Relaxed structures from a DFT study of the Si vacancy on Si-terminated C11b WSi2(112)

They can include metastable forms and reference structures, such as a clean host or a free molecule. Learned potentials proposed many of the starting structures, and made any amorphous part.

A slab (Si110W44), relaxed in r2SCAN with the first 66 atoms held:
154
Lattice="13.5435 -9.0832 0 4.5145 13.6248 0 0 0 24" pbc="T T F"
Si 12.375 -6.812 6.5
Si 7.861 -2.271 6.5
Si 12.375 -2.271 6.5
Si 3.346 2.271 6.5
Si 7.861 2.271 6.5
Si 12.375 2.271 6.5
Si 16.89 2.271 6.5
Si 3.346 6.812 6.5
Si 7.861 6.812 6.5
Si 12.375 6.812 6.5
Si 7.861 11.354 6.5
Si 11.231 -4.542 7.166
Si 2.202 0 7.166
Si 6.716 0 7.166
Si 11.231 0 7.166
Si 15.745 0 7.166
Si 2.202 4.542 7.166
Si 6.716 4.542 7.166
Si 11.231 4.542 7.166
Si 15.745 4.542 7.166
Si 6.716 9.083 7.166
Si 11.231 9.083 7.166
W 5.602 -2.271 7.814
W 10.117 -2.271 7.814
W 14.631 -2.271 7.814
W 1.088 2.271 7.814
W 5.602 2.271 7.814
W 10.117 2.271 7.814
W 14.631 2.271 7.814
W 5.602 6.812 7.814
W 10.117 6.812 7.814
W 14.631 6.812 7.814
W 5.602 11.354 7.814
Si 9.003 -4.542 8.463
Si 13.518 -4.542 8.463
Si 4.489 0 8.463
Si 9.003 0 8.463
Si 13.517 0 8.463
Si 4.489 4.542 8.463
Si 9.003 4.542 8.463
Si 13.518 4.542 8.463
Si 18.032 4.542 8.463
Si 4.489 9.083 8.463
Si 9.003 9.083 8.463
Si 12.373 -6.812 9.129
Si 7.859 -2.271 9.129
Si 12.373 -2.271 9.129
Si 3.344 2.271 9.129
Si 7.859 2.271 9.129
Si 12.373 2.271 9.129
Si 16.887 2.271 9.129
Si 3.344 6.812 9.129
Si 7.858 6.812 9.129
Si 12.373 6.812 9.129
Si 7.858 11.354 9.129
W 11.259 -4.542 9.777
W 2.23 0 9.777
W 6.745 0 9.777
W 11.259 0 9.777
W 15.774 0 9.777
W 2.23 4.542 9.777
W 6.745 4.542 9.777
W 11.259 4.542 9.777
W 15.774 4.542 9.777
W 6.745 9.083 9.777
W 11.259 9.083 9.777
Si 5.613 -2.267 10.43
Si 10.127 -2.267 10.43
Si 14.642 -2.267 10.43
Si 1.098 2.274 10.43
Si 5.613 2.274 10.43
Si 10.127 2.274 10.43
Si 14.642 2.274 10.43
Si 5.613 6.816 10.43
Si 10.127 6.816 10.43
Si 14.642 6.816 10.43
Si 5.613 11.357 10.43
Si 8.992 -4.542 11.099
Si 13.507 -4.542 11.099
Si 4.478 -0.001 11.099
Si 8.992 -0.001 11.099
Si 13.507 -0.001 11.099
Si 4.478 4.541 11.099
Si 8.992 4.541 11.099
Si 13.507 4.541 11.099
Si 18.021 4.541 11.099
Si 4.478 9.082 11.099
Si 8.992 9.082 11.099
W 12.383 -6.813 11.745
W 7.869 -2.272 11.745
W 12.383 -2.272 11.745
W 3.354 2.27 11.745
W 7.869 2.27 11.745
W 12.383 2.27 11.745
W 16.898 2.27 11.745
W 3.354 6.811 11.745
W 7.868 6.811 11.745
W 12.383 6.811 11.745
W 7.869 11.353 11.745
Si 11.237 -4.533 12.345
Si 2.208 0.009 12.345
Si 6.722 0.009 12.345
Si 11.237 0.009 12.345
Si 15.751 0.009 12.345
Si 2.208 4.55 12.345
Si 6.722 4.55 12.345
Si 11.237 4.55 12.345
Si 15.751 4.55 12.345
Si 6.722 9.092 12.345
Si 11.237 9.092 12.345
Si 5.643 -2.288 13.219
Si 10.157 -2.288 13.219
Si 14.672 -2.288 13.219
Si 1.128 2.253 13.219
Si 5.643 2.253 13.219
Si 10.157 2.253 13.219
Si 14.672 2.253 13.219
Si 5.643 6.795 13.219
Si 10.157 6.795 13.219
Si 14.672 6.795 13.219
Si 5.643 11.336 13.219
W 8.96 -4.538 13.654
W 13.475 -4.538 13.654
W 4.446 0.003 13.654
W 8.96 0.003 13.654
W 13.474 0.003 13.654
W 4.446 4.545 13.654
W 8.96 4.545 13.654
W 13.475 4.545 13.654
W 17.989 4.545 13.654
W 4.445 9.086 13.654
W 8.96 9.086 13.654
Si 12.424 -6.862 14.341
Si 7.909 -2.32 14.341
Si 12.424 -2.32 14.341
Si 3.395 2.221 14.341
Si 7.909 2.221 14.341
Si 12.424 2.222 14.341
Si 16.938 2.222 14.341
Si 3.395 6.763 14.341
Si 7.909 6.763 14.341
Si 12.424 6.763 14.341
Si 7.909 11.305 14.341
Si 11.146 -4.852 14.806
Si 2.117 -0.31 14.806
Si 6.631 -0.31 14.806
Si 11.146 -0.31 14.806
Si 15.66 -0.31 14.806
Si 2.117 4.231 14.806
Si 6.631 4.232 14.806
Si 11.146 4.231 14.806
Si 15.66 4.232 14.806
Si 6.631 8.773 14.806
Si 11.146 8.773 14.806

A slab (Si109W44), relaxed in r2SCAN with the first 66 atoms held:
153
Lattice="13.5435 -9.0832 0 4.5145 13.6248 0 0 0 24" pbc="T T F"
Si 12.375 -6.812 6.5
Si 7.861 -2.271 6.5
Si 12.375 -2.271 6.5
Si 3.346 2.271 6.5
Si 7.861 2.271 6.5
Si 12.375 2.271 6.5
Si 16.89 2.271 6.5
Si 3.346 6.812 6.5
Si 7.861 6.812 6.5
Si 12.375 6.812 6.5
Si 7.861 11.354 6.5
Si 11.231 -4.542 7.166
Si 2.202 0 7.166
Si 6.716 0 7.166
Si 11.231 0 7.166
Si 15.745 0 7.166
Si 2.202 4.542 7.166
Si 6.716 4.542 7.166
Si 11.231 4.542 7.166
Si 15.745 4.542 7.166
Si 6.716 9.083 7.166
Si 11.231 9.083 7.166
W 5.602 -2.271 7.814
W 10.117 -2.271 7.814
W 14.631 -2.271 7.814
W 1.088 2.271 7.814
W 5.602 2.271 7.814
W 10.117 2.271 7.814
W 14.631 2.271 7.814
W 5.602 6.812 7.814
W 10.117 6.812 7.814
W 14.631 6.812 7.814
W 5.602 11.354 7.814
Si 9.003 -4.542 8.463
Si 13.518 -4.542 8.463
Si 4.489 0 8.463
Si 9.003 0 8.463
Si 13.517 0 8.463
Si 4.489 4.542 8.463
Si 9.003 4.542 8.463
Si 13.518 4.542 8.463
Si 18.032 4.542 8.463
Si 4.489 9.083 8.463
Si 9.003 9.083 8.463
Si 12.373 -6.812 9.129
Si 7.859 -2.271 9.129
Si 12.373 -2.271 9.129
Si 3.344 2.271 9.129
Si 7.859 2.271 9.129
Si 12.373 2.271 9.129
Si 16.887 2.271 9.129
Si 3.344 6.812 9.129
Si 7.858 6.812 9.129
Si 12.373 6.812 9.129
Si 7.858 11.354 9.129
W 11.259 -4.542 9.777
W 2.23 0 9.777
W 6.745 0 9.777
W 11.259 0 9.777
W 15.774 0 9.777
W 2.23 4.542 9.777
W 6.745 4.542 9.777
W 11.259 4.542 9.777
W 15.774 4.542 9.777
W 6.745 9.083 9.777
W 11.259 9.083 9.777
Si 5.608 -2.266 10.431
Si 10.121 -2.267 10.428
Si 14.65 -2.277 10.443
Si 1.106 2.275 10.444
Si 5.611 2.278 10.435
Si 10.125 2.276 10.431
Si 14.642 2.274 10.436
Si 5.611 6.812 10.438
Si 10.126 6.817 10.431
Si 14.637 6.817 10.43
Si 5.611 11.352 10.44
Si 8.992 -4.541 11.1
Si 13.513 -4.545 11.091
Si 4.479 0.007 11.1
Si 8.99 0.002 11.098
Si 13.507 -0.003 11.101
Si 4.467 4.54 11.103
Si 8.988 4.544 11.098
Si 13.506 4.541 11.099
Si 18.023 4.537 11.101
Si 4.478 9.076 11.104
Si 8.993 9.083 11.096
W 12.376 -6.825 11.728
W 7.862 -2.27 11.743
W 12.378 -2.266 11.735
W 3.361 2.263 11.743
W 7.87 2.27 11.744
W 12.378 2.271 11.745
W 16.889 2.265 11.74
W 3.358 6.819 11.743
W 7.871 6.817 11.74
W 12.377 6.813 11.743
W 7.869 11.355 11.735
Si 11.244 -4.538 12.344
Si 2.199 -0.033 12.335
Si 6.715 0.015 12.345
Si 11.234 0.012 12.339
Si 15.747 0.012 12.335
Si 6.709 4.56 12.338
Si 11.234 4.556 12.339
Si 15.748 4.55 12.338
Si 6.712 9.102 12.34
Si 11.231 9.097 12.342
Si 2.224 4.533 12.498
Si 5.623 -2.281 13.237
Si 10.149 -2.291 13.206
Si 14.676 -2.33 13.231
Si 5.634 2.247 13.218
Si 14.672 2.25 13.224
Si 1.136 2.317 13.242
Si 10.152 2.254 13.217
Si 5.644 6.812 13.233
Si 10.149 6.803 13.224
Si 14.672 6.798 13.221
Si 5.662 11.352 13.308
W 13.417 -4.55 13.594
W 8.96 -4.537 13.648
W 4.446 0.009 13.647
W 4.503 4.548 13.641
W 17.981 4.527 13.645
W 8.965 9.091 13.642
W 8.961 0.001 13.65
W 13.468 0.009 13.653
W 13.472 4.547 13.652
W 8.964 4.55 13.651
W 4.44 9.077 13.651
Si 12.43 -6.86 14.326
Si 3.368 -2.261 14.341
Si 7.905 -2.318 14.335
Si 12.436 -2.331 14.33
Si 7.913 2.218 14.334
Si 12.43 2.219 14.342
Si 16.944 2.212 14.334
Si 7.9 6.781 14.329
Si 12.424 6.766 14.336
Si 3.396 2.392 14.383
Si 3.4 6.683 14.38
Si 2.12 0.374 14.747
Si 11.156 -4.84 14.804
Si 15.654 -0.415 14.751
Si 6.631 -0.293 14.8
Si 11.145 -0.334 14.787
Si 6.657 4.248 14.788
Si 11.149 4.225 14.789
Si 15.664 4.227 14.785
Si 11.149 8.782 14.799
Si 6.649 8.892 14.792

A slab (Si109W44), relaxed in r2SCAN with the first 66 atoms held:
153
Lattice="13.5435 -9.0832 0 4.5145 13.6248 0 0 0 24" pbc="T T F"
Si 12.375 -6.812 6.5
Si 7.861 -2.271 6.5
Si 12.375 -2.271 6.5
Si 3.346 2.271 6.5
Si 7.861 2.271 6.5
Si 12.375 2.271 6.5
Si 16.89 2.271 6.5
Si 3.346 6.812 6.5
Si 7.861 6.812 6.5
Si 12.375 6.812 6.5
Si 7.861 11.354 6.5
Si 11.231 -4.542 7.166
Si 2.202 0 7.166
Si 6.716 0 7.166
Si 11.231 0 7.166
Si 15.745 0 7.166
Si 2.202 4.542 7.166
Si 6.716 4.542 7.166
Si 11.231 4.542 7.166
Si 15.745 4.542 7.166
Si 6.716 9.083 7.166
Si 11.231 9.083 7.166
W 5.602 -2.271 7.814
W 10.117 -2.271 7.814
W 14.631 -2.271 7.814
W 1.088 2.271 7.814
W 5.602 2.271 7.814
W 10.117 2.271 7.814
W 14.631 2.271 7.814
W 5.602 6.812 7.814
W 10.117 6.812 7.814
W 14.631 6.812 7.814
W 5.602 11.354 7.814
Si 9.003 -4.542 8.463
Si 13.518 -4.542 8.463
Si 4.489 0 8.463
Si 9.003 0 8.463
Si 13.517 0 8.463
Si 4.489 4.542 8.463
Si 9.003 4.542 8.463
Si 13.518 4.542 8.463
Si 18.032 4.542 8.463
Si 4.489 9.083 8.463
Si 9.003 9.083 8.463
Si 12.373 -6.812 9.129
Si 7.859 -2.271 9.129
Si 12.373 -2.271 9.129
Si 3.344 2.271 9.129
Si 7.859 2.271 9.129
Si 12.373 2.271 9.129
Si 16.887 2.271 9.129
Si 3.344 6.812 9.129
Si 7.858 6.812 9.129
Si 12.373 6.812 9.129
Si 7.858 11.354 9.129
W 11.259 -4.542 9.777
W 2.23 0 9.777
W 6.745 0 9.777
W 11.259 0 9.777
W 15.774 0 9.777
W 2.23 4.542 9.777
W 6.745 4.542 9.777
W 11.259 4.542 9.777
W 15.774 4.542 9.777
W 6.745 9.083 9.777
W 11.259 9.083 9.777
Si 5.615 -2.267 10.436
Si 10.128 -2.267 10.431
Si 14.645 -2.259 10.438
Si 1.109 2.271 10.397
Si 10.12 2.274 10.435
Si 14.641 2.275 10.435
Si 5.615 6.809 10.438
Si 10.127 6.812 10.433
Si 14.622 6.816 10.411
Si 5.617 11.345 10.439
Si 5.606 2.27 10.458
Si 8.997 -4.54 11.101
Si 13.502 -4.529 11.091
Si 4.48 0.006 11.103
Si 8.988 0.001 11.102
Si 13.507 0.002 11.105
Si 4.48 4.534 11.102
Si 8.989 4.543 11.101
Si 13.51 4.541 11.103
Si 18.018 4.525 11.091
Si 4.484 9.087 11.101
Si 9 9.077 11.097
W 12.363 -6.816 11.703
W 7.874 -2.273 11.742
W 12.383 -2.267 11.74
W 7.859 2.272 11.747
W 12.375 2.272 11.746
W 16.895 2.264 11.731
W 3.356 6.827 11.735
W 7.872 6.818 11.741
W 12.382 6.812 11.74
W 7.875 11.338 11.733
W 3.333 2.27 11.832
Si 2.214 -0.1 12.35
Si 11.234 0.013 12.336
Si 15.75 0.014 12.339
Si 6.713 4.515 12.349
Si 15.765 4.55 12.35
Si 2.216 4.634 12.347
Si 11.232 4.557 12.336
Si 6.72 9.071 12.337
Si 11.239 9.094 12.339
Si 11.253 -4.543 12.35
Si 6.715 0.029 12.351
Si 0.976 2.267 12.958
Si 5.66 -2.292 13.233
Si 10.154 -2.286 13.207
Si 10.151 2.258 13.236
Si 14.676 2.265 13.228
Si 5.66 6.836 13.238
Si 10.158 6.798 13.235
Si 14.673 6.804 13.229
Si 14.689 -2.306 13.296
Si 5.664 11.388 13.308
Si 5.563 2.271 13.366
W 13.486 -4.571 13.628
W 8.976 -4.54 13.647
W 4.483 -0.066 13.627
W 8.968 4.549 13.65
W 13.484 4.548 13.648
W 4.48 4.605 13.627
W 18.003 4.562 13.628
W 4.446 9.078 13.647
W 8.973 9.085 13.643
W 8.969 0 13.654
W 13.474 0.012 13.656
Si 12.39 -6.854 14.321
Si 7.91 -2.314 14.339
Si 12.44 -2.34 14.334
Si 12.431 2.233 14.341
Si 16.954 2.245 14.331
Si 7.881 2.272 14.309
Si 12.423 6.774 14.337
Si 7.91 6.858 14.338
Si 3.417 -2.22 14.37
Si 3.422 6.757 14.37
Si 2.365 1.007 14.516
Si 2.353 3.541 14.521
Si 11.195 -4.731 14.808
Si 11.161 -0.295 14.782
Si 15.668 -0.331 14.776
Si 6.642 -0.231 14.795
Si 11.163 4.27 14.785
Si 15.708 4.308 14.804
Si 6.64 4.77 14.789
Si 11.173 8.853 14.793
Si 6.647 9.381 14.772

A slab (Si109W44), relaxed in r2SCAN with the first 66 atoms held:
153
Lattice="13.5435 -9.0832 0 4.5145 13.6248 0 0 0 24" pbc="T T F"
Si 12.375 -6.812 6.5
Si 7.861 -2.271 6.5
Si 12.375 -2.271 6.5
Si 3.346 2.271 6.5
Si 7.861 2.271 6.5
Si 12.375 2.271 6.5
Si 16.89 2.271 6.5
Si 3.346 6.812 6.5
Si 7.861 6.812 6.5
Si 12.375 6.812 6.5
Si 7.861 11.354 6.5
Si 11.231 -4.542 7.166
Si 2.202 0 7.166
Si 6.716 0 7.166
Si 11.231 0 7.166
Si 15.745 0 7.166
Si 2.202 4.542 7.166
Si 6.716 4.542 7.166
Si 11.231 4.542 7.166
Si 15.745 4.542 7.166
Si 6.716 9.083 7.166
Si 11.231 9.083 7.166
W 5.602 -2.271 7.814
W 10.117 -2.271 7.814
W 14.631 -2.271 7.814
W 1.088 2.271 7.814
W 5.602 2.271 7.814
W 10.117 2.271 7.814
W 14.631 2.271 7.814
W 5.602 6.812 7.814
W 10.117 6.812 7.814
W 14.631 6.812 7.814
W 5.602 11.354 7.814
Si 9.003 -4.542 8.463
Si 13.518 -4.542 8.463
Si 4.489 0 8.463
Si 9.003 0 8.463
Si 13.517 0 8.463
Si 4.489 4.542 8.463
Si 9.003 4.542 8.463
Si 13.518 4.542 8.463
Si 18.032 4.542 8.463
Si 4.489 9.083 8.463
Si 9.003 9.083 8.463
Si 12.373 -6.812 9.129
Si 7.859 -2.271 9.129
Si 12.373 -2.271 9.129
Si 3.344 2.271 9.129
Si 7.859 2.271 9.129
Si 12.373 2.271 9.129
Si 16.887 2.271 9.129
Si 3.344 6.812 9.129
Si 7.858 6.812 9.129
Si 12.373 6.812 9.129
Si 7.858 11.354 9.129
W 11.259 -4.542 9.777
W 2.23 0 9.777
W 6.745 0 9.777
W 11.259 0 9.777
W 15.774 0 9.777
W 2.23 4.542 9.777
W 6.745 4.542 9.777
W 11.259 4.542 9.777
W 15.774 4.542 9.777
W 6.745 9.083 9.777
W 11.259 9.083 9.777
Si 5.612 -2.272 10.441
Si 10.124 -2.266 10.434
Si 14.644 -2.261 10.436
Si 1.09 2.269 10.38
Si 5.605 2.276 10.385
Si 10.131 2.278 10.435
Si 14.643 2.276 10.437
Si 10.125 6.81 10.438
Si 14.619 6.816 10.41
Si 5.617 11.347 10.446
Si 5.623 6.808 10.451
Si 8.994 -4.539 11.099
Si 13.504 -4.527 11.093
Si 4.482 -0.004 11.103
Si 8.991 0.005 11.107
Si 13.508 0.001 11.105
Si 4.492 4.531 11.103
Si 8.983 4.544 11.105
Si 13.505 4.541 11.103
Si 18.017 4.521 11.092
Si 4.484 9.085 11.109
Si 8.997 9.071 11.099
W 12.357 -6.813 11.701
W 7.863 -2.265 11.743
W 12.38 -2.264 11.739
W 7.862 2.264 11.723
W 12.381 2.268 11.743
W 16.889 2.264 11.731
W 3.36 6.822 11.741
W 7.874 6.819 11.742
W 12.381 6.815 11.743
W 7.875 11.344 11.735
W 3.324 2.251 11.78
Si 11.244 -4.536 12.345
Si 6.724 -0.002 12.345
Si 11.237 0.019 12.343
Si 15.751 0.011 12.337
Si 11.226 4.551 12.343
Si 15.761 4.551 12.346
Si 6.712 9.118 12.338
Si 11.23 9.099 12.34
Si 2.207 -0.109 12.355
Si 2.236 4.617 12.352
Si 6.752 4.543 12.504
Si 0.972 2.258 12.928
Si 5.595 2.274 12.956
Si 10.146 -2.278 13.236
Si 10.154 2.252 13.244
Si 14.671 2.259 13.222
Si 10.152 6.81 13.231
Si 14.669 6.806 13.23
Si 5.639 -2.275 13.283
Si 14.682 -2.319 13.285
Si 5.655 6.747 13.252
Si 5.689 11.369 13.411
W 13.486 -4.577 13.628
W 8.973 -4.535 13.64
W 4.441 4.508 13.623
W 9.025 4.536 13.646
W 17.995 4.565 13.622
W 4.442 9.078 13.649
W 8.962 9.083 13.641
W 4.505 -0.002 13.663
W 8.964 0.022 13.671
W 13.478 0.001 13.658
W 13.486 4.548 13.651
Si 12.396 -6.856 14.319
Si 7.885 -2.293 14.332
Si 12.431 -2.339 14.331
Si 12.435 2.229 14.331
Si 16.953 2.232 14.323
Si 12.428 6.778 14.333
Si 3.411 -2.236 14.373
Si 7.828 2.383 14.363
Si 3.449 6.703 14.373
Si 7.92 6.687 14.379
Si 2.318 0.996 14.514
Si 2.279 3.549 14.53
Si 6.649 8.721 14.737
Si 11.184 -4.759 14.796
Si 15.681 -0.377 14.762
Si 11.169 -0.251 14.795
Si 6.715 0.109 14.809
Si 11.178 4.281 14.8
Si 15.711 4.289 14.797
Si 11.16 8.859 14.786
Si 5.412 2.281 15.252

A slab (Si109W44), relaxed in r2SCAN with the first 66 atoms held:
153
Lattice="13.5435 -9.0832 0 4.5145 13.6248 0 0 0 24" pbc="T T F"
Si 12.375 -6.812 6.5
Si 7.861 -2.271 6.5
Si 12.375 -2.271 6.5
Si 3.346 2.271 6.5
Si 7.861 2.271 6.5
Si 12.375 2.271 6.5
Si 16.89 2.271 6.5
Si 3.346 6.812 6.5
Si 7.861 6.812 6.5
Si 12.375 6.812 6.5
Si 7.861 11.354 6.5
Si 11.231 -4.542 7.166
Si 2.202 0 7.166
Si 6.716 0 7.166
Si 11.231 0 7.166
Si 15.745 0 7.166
Si 2.202 4.542 7.166
Si 6.716 4.542 7.166
Si 11.231 4.542 7.166
Si 15.745 4.542 7.166
Si 6.716 9.083 7.166
Si 11.231 9.083 7.166
W 5.602 -2.271 7.814
W 10.117 -2.271 7.814
W 14.631 -2.271 7.814
W 1.088 2.271 7.814
W 5.602 2.271 7.814
W 10.117 2.271 7.814
W 14.631 2.271 7.814
W 5.602 6.812 7.814
W 10.117 6.812 7.814
W 14.631 6.812 7.814
W 5.602 11.354 7.814
Si 9.003 -4.542 8.463
Si 13.518 -4.542 8.463
Si 4.489 0 8.463
Si 9.003 0 8.463
Si 13.517 0 8.463
Si 4.489 4.542 8.463
Si 9.003 4.542 8.463
Si 13.518 4.542 8.463
Si 18.032 4.542 8.463
Si 4.489 9.083 8.463
Si 9.003 9.083 8.463
Si 12.373 -6.812 9.129
Si 7.859 -2.271 9.129
Si 12.373 -2.271 9.129
Si 3.344 2.271 9.129
Si 7.859 2.271 9.129
Si 12.373 2.271 9.129
Si 16.887 2.271 9.129
Si 3.344 6.812 9.129
Si 7.858 6.812 9.129
Si 12.373 6.812 9.129
Si 7.858 11.354 9.129
W 11.259 -4.542 9.777
W 2.23 0 9.777
W 6.745 0 9.777
W 11.259 0 9.777
W 15.774 0 9.777
W 2.23 4.542 9.777
W 6.745 4.542 9.777
W 11.259 4.542 9.777
W 15.774 4.542 9.777
W 6.745 9.083 9.777
W 11.259 9.083 9.777
Si 5.623 -2.267 10.45
Si 10.127 -2.263 10.437
Si 14.646 -2.259 10.439
Si 1.089 2.271 10.38
Si 5.605 2.264 10.386
Si 10.132 2.269 10.436
Si 14.641 2.276 10.434
Si 5.616 6.812 10.446
Si 10.123 6.808 10.441
Si 14.615 6.817 10.412
Si 5.616 11.346 10.437
Si 8.996 -4.533 11.104
Si 13.5 -4.525 11.09
Si 4.492 0.005 11.101
Si 8.985 0 11.106
Si 13.505 0.003 11.104
Si 4.481 4.544 11.108
Si 8.991 4.538 11.108
Si 13.511 4.542 11.102
Si 18.019 4.527 11.092
Si 4.48 9.086 11.104
Si 8.998 9.079 11.101
W 12.353 -6.811 11.701
W 7.877 -2.273 11.744
W 12.386 -2.265 11.74
W 7.86 2.28 11.721
W 12.383 2.276 11.74
W 16.896 2.266 11.732
W 3.354 6.817 11.746
W 7.86 6.807 11.741
W 12.374 6.812 11.736
W 7.875 11.339 11.739
W 3.324 2.283 11.785
Si 11.24 -4.532 12.348
Si 11.229 0.021 12.341
Si 15.751 0.016 12.339
Si 6.723 4.543 12.342
Si 11.229 4.558 12.337
Si 15.76 4.557 12.346
Si 6.715 9.061 12.335
Si 11.229 9.057 12.334
Si 2.233 -0.088 12.355
Si 2.216 4.619 12.35
Si 6.754 -0.008 12.505
Si 0.968 2.281 12.93
Si 5.596 2.262 12.957
Si 10.155 -2.288 13.216
Si 5.652 -2.202 13.249
Si 10.159 2.272 13.25
Si 14.673 2.268 13.226
Si 14.656 6.812 13.246
Si 14.683 -2.307 13.289
Si 5.649 6.812 13.278
Si 10.167 6.812 13.335
Si 5.657 11.397 13.294
W 13.485 -4.569 13.625
W 8.967 -4.529 13.645
W 4.442 0.031 13.621
W 9.03 0.017 13.647
W 13.485 4.551 13.642
W 18.002 4.572 13.625
W 8.961 9.087 13.637
W 13.484 0.013 13.656
W 4.497 4.541 13.672
W 8.954 4.518 13.668
W 4.445 9.079 13.651
Si 12.391 -6.845 14.319
Si 12.437 -2.336 14.33
Si 12.43 2.239 14.329
Si 16.959 2.248 14.331
Si 7.894 6.842 14.327
Si 12.409 6.829 14.344
Si 3.442 -2.173 14.373
Si 7.93 -2.138 14.386
Si 7.835 2.155 14.358
Si 3.422 6.725 14.374
Si 2.3 1.023 14.516
Si 2.29 3.567 14.541
Si 6.638 -4.139 14.733
Si 11.182 -4.726 14.798
Si 11.186 -0.254 14.795
Si 15.68 -0.331 14.772
Si 11.176 4.333 14.782
Si 15.706 4.297 14.793
Si 6.71 4.4 14.804
Si 6.656 9.409 14.756
Si 5.421 2.232 15.259
